Computed values

With PBEsol+SOC, we obtain for the (11-20) surface of CoPt₂Pd (No. 166) (4.1 Å thin film) a net magnetic moment μ of 0.78 μB per atom.
With HISS, we obtain for HoSI (No. 59) a net magnetic moment μ of 1.33 μB per atom.
Calculations on HfZrMoZn (No. 216) with optB88-vdW (remark: doubtful: it includes the strain energy of another functional's geometry) yield a heat of formation of -0.15 eV per atom.
With HSE06, we obtain for Ta substituting for Ca in CaYS2 (R-3m) (1 in 7) an electronic density of states near the Fermi level (within about 0.4 eV) of 0.261 states/eV per atom.
Calculations on a neutral Gd monovacancy (V_{Gd}) (6-fold site) in GdCo₃Ga₂ (No. 191) (cell size N_atoms = 36) with PBEsol yield an electronic density of states near the Fermi level (within about 0.4 eV) of 1.087 states/eV per atom, a spin polarisation near the Fermi level of -38.88 % and a largest on-site spin moment of 6.911 μ_B.
With LDA, we obtain for the (010) surface of Zr2NiS4 (Cm) (3.6 Å film) an electron affinity (EA) of 4.55 eV.
With r2SCAN, we obtain for ZrTiPd (No. 123) a mean atomic volume of 18.0 Å³ per atom.
Calculations on a neutral Au monovacancy (V_{Au}) (next to 8 Au and 6 Mg) in Mg₂Au₄Sn (No. 12) (cell size N_atoms = 42) with r2SCAN yield an electronic density of states near the Fermi level (within about 0.4 eV) of 0.281 states/eV per atom.
Calculations on neutral interstitial O (Oᵢ) in In₇GaSe₇S (No. 6) (cell size N_atoms = 32) with rVV10 yield a calculated energy gap between occupied and unoccupied states of 0.140 eV.
With PBEsol, we obtain for the (10-10) surface of Sc₄Au₃Ge (No. 166) (4.1 Å thin film) a calculated electronic band gap of 0.00 eV.
With PBEsol, we obtain for FeAgPd5Cu2 (Fmm2) a mean atomic volume of 13.8 Å³ per atom.
With MACE-MPA-0 (machine-learned potential), we obtain for Zr₂PdZn₂ (No. 127) (remark: doubtful: it relaxed to a cell whose proportions differ from the given one's by over 8%; without LO-TO splitting) a highest-frequency Γ mode without LO–TO splitting of 220 cm-1.
Calculations on KNi₂Te₂ (No. 69) with PBEsol+DMFT yield a largest paramagnetic-state d-shell local moment at long times of 0.216 μ_B, a largest instantaneous d-shell magnetic moment of 1.010 μ_B and a quasiparticle mass renormalization of 1.694.
Calculations on GaB₄P₄Sb (No. 44) with optB88-vdW yield an electronic density of states near the Fermi level (within about 0.4 eV) of 0.030 states/eV per atom.
With HSE06, we obtain for Sc₂HfGa (No. 123) (remark: doubtful: it includes the strain energy of another functional's geometry) a heat of formation of -0.32 eV per atom.
With LDA, we obtain for Pu4BiSb3 (Pm-3m) a heat of formation of -0.53 eV per atom.
With HSE06, we obtain for Ga₈Ge (No. 12) an electronic density of states near the Fermi level (within about 0.4 eV) of 0.355 states/eV per atom.
With HSE06, we obtain for the (010) surface of Cd₂ZnS₂Te (No. 8) (8.3 Å thin film) an ionization potential (IP) of 6.26 eV.
Calculations on MgCd₂ZnSe₄ (No. 156) with vdW-DF3-opt1 yield a calculated minimum vertical band gap of 0.762 eV.
Calculations on the (11-20) surface of BaSrMgPd (R3m) (6.9 Å film) with r2SCAN+SOC yield an electronic density of states near the Fermi level (within about 0.2 eV) of 0.718 states/eV per atom.
With optB88-vdW, we obtain for a neutral Al antisite on the vanadium site (Al_{V}) (site 1 of 2) in MgV₄AlC₂ (No. 187) (32-atom cell, chemical potentials of the pure elements) (remark: doubtful: it includes the strain energy of another functional's geometry) a formation enthalpy of 1.42 eV.
Calculations on the (100) surface of Au₄Ag₃Sn₂ (No. 12) (8.7 Å thin film) with SG4 (remark: doubtful: the cells may differ in a second way, such as a distortion that only some of them made, so their differences needn't come from the stated change) yield a work function of 4.14 eV.
Calculations on ZrSnSSe₃ (No. 6) with SevenNet-0+D3(BJ) (machine-learned potential) yield a frequency of the lowest Γ-point optical mode (negative values denote imaginary frequencies) of 38.57 cm-1.
With PBEsol, we obtain for the (11-20) surface of LaRuSbO₆ (No. 149) (7.9 Å thin film) a net magnetic moment μ of 0.21 μB per atom.
With r2SCAN+D4, we obtain for Sr at the Na position (Sr_{Na}) in NaO₃Cl (No. 198) (1/8 substitution) a calculated largest spacing between adjacent energy levels near the Fermi level of 4.880 eV and a calculated energy gap between occupied and unoccupied states of 0.000 eV.
Calculations on Bi substituting for Mg in MgPb2SnS4 (P-1) (1 in 4) with HSE06 yield a calculated largest spacing between adjacent energy levels near the Fermi level of 0.678 eV and a calculated energy gap between occupied and unoccupied states of 0.000 eV.
With MACE-MPA-0 (machine-learned potential), we obtain for Mg₂Cd₂HgS₅ (No. 8) a frequency of the lowest Γ-point optical mode (negative values denote imaginary frequencies) of 31.41 cm-1.
With HSE06+D3(BJ), we obtain for BiAt (No. 12) a calculated largest spacing between adjacent energy levels near the Fermi level of 0.750 eV and a calculated energy gap between occupied and unoccupied states of 0.750 eV.
Calculations on a neutral La monovacancy (V_{La}) in LaScPd₆ (No. 123) (cell size N_atoms = 32) with r2SCAN+SOC yield an electronic density of states near the Fermi level (within about 0.4 eV) of 0.598 states/eV per atom.
With r2SCAN, we obtain for Sr4HgPb2 (R-3m) a unit cell dimension a of 5.717 Å and a cell parameter along the c axis of 27.99 Å.
Calculations on the (10-11) surface of Ni2CuAl4 (R-3m) (10.4 Å film) with HSE06 yield a calculated electronic band gap of 0.00 eV.
With r2SCAN, we obtain for the (100) surface of Fe₂PdAl₂B₂ (No. 65) (4.3 Å thin film) an electronic density of states near the Fermi level (within about 0.2 eV) of 0.487 states/eV per atom, a spin polarisation near the Fermi level of -12.48 % and a largest on-site spin moment of 2.243 μ_B.